Calculated properties

| compound | space group | system | method | remark | result | experiment |
|---|---|---|---|---|---|---|
| MgCdZnSe$_3$ | #8 | - | r²SCAN | - | orientationally averaged electronic relative permittivity ε$_r$,∞ 5.572; direction-averaged n(0) 2.361 | - |
| rock-salt SrO | Fm-3m | - | r²SCAN | - | orientationally averaged electronic relative permittivity ε$_r$,∞ 3.516; direction-averaged n(0) 1.875; extraordinary minus ordinary refractive index 0.000 | electronic permittivity 3.31 (square of refractive index, labelled sodium D line), refractive index 1.871 (at 589 nm) |
| B$_6$Sb$_5$P | #157 | [11$\bar{2}$0], [0001] shear strain component = +4.5% | PBEsol | doubtful | orientationally averaged electronic relative permittivity ε$_r$,∞ 11.27; direction-averaged n(0) 3.357 | - |
| Cs$_3$TaO$_2$S$_2$ | #44 | - | r²SCAN | - | orientationally averaged electronic relative permittivity ε$_r$,∞ 2.838; direction-averaged n(0) 1.685 | - |